Computed values

- Si0.5Ge0.5(100)-(2×1), with one H on each dimer atom, recoil ejection of SiH from the surface, kick 50° from the outward normal at a random open azimuth to the group SiH as a whole, which has 3 Si-Ge bonds to the surface and whose Si lies 1.47 Å below the highest atom, 1.22 nm² cell at 0 K: r2SCAN (remark: Bader's method divides the host's own bonds unreliably) Bader charge of the kicked Si (before the kick) 0.91 e, mean Bader charge of the Ge bonded to it (before the kick) -0.13 e
- Cl-modified (100) Si (2×1 reconstruction, starting termination of 1 OH + 1 H per dimer, OH on one side of the row only, 0.8 Cl-for-OH substitutions per nm²), recoil ejection of SiCl from the surface, SiCl recoiling as a unit along the outward normal, bound to the surface by 3 Si–Si bonds, its Si initially 2.10 Å below the uppermost atom, 1.18 nm² supercell at 0 K: r2SCAN (remark: Bader's method divides the host's own bonds unreliably) Bader charge of the kicked Si (before the kick) 0.63 e, mean Bader charge of the Si bonded to it (before the kick) 0.29 e